Formula & Space group & Case & Functional & Remark & E$_{surf}$ [J/m2] \\
\hline
(110)-oriented tetragonal Ag$_{16}$GaB$_{15}$Se$_{32}$ surface & I$\bar{4}$, No. 82 & - & r²SCAN & - & 0.19 \\
(113)-oriented tetragonal DyPdIn$_5$ surface & P4/mmm, No. 123 & - & r²SCAN & - & 0.81 \\
Sc2Al3 & Fdd2 & (131) surface & r2SCAN+rVV10 & - & 1.62 \\
(42$\bar{3}$)-oriented monoclinic Ca$_3$Ni$_4$Mn(SO$_4$)$_8$ surface & C2/m, No. 12 & - & r2SCAN+U & - & 0.62 \\
LaMg4Al2 & Cmmm & (041) surface & r²SCAN & - & 0.95 \\
MgBe15Sn16P32 & P-4 & (111) surface & r²SCAN & may be polar & 0.98 \\
(110)-oriented L21 Ni$_2$NbGa surface & - & no spin & r²SCAN & - & 1.99 \\
(100)-oriented triclinic CsSnSe$_3$ surface & P$\bar{1}$, No. 2 & - & r2SCAN+rVV10 & - & 0.27 \\
(201)-oriented monoclinic TlAgCdTe$_3$ surface & Cm, No. 8 & - & r2SCAN+rVV10 & - & 0.37 \\
(0001)-oriented rhombohedral ErLu$_2$Fe$_9$ surface & R$\bar{3}$m, No. 166 & - & r²SCAN & - & 1.93 \\
(001)-oriented monoclinic NaCaSc$_3$Te$_6$ surface & C2, No. 5 & - & r2SCAN+rVV10 & may be polar & 1.00 \\
Sr2Ti2O5 & P4/mmm & (211) surface & r²SCAN & - & 1.10 \\